{"compound": "Pt4Ge4Te3S", "space_group": "R3", "method": "r2SCAN+SOC", "enthalpy of mixing ΔH_mix from the P213 end members PtGeTe and PtGeS [meV/atom]": 46.44}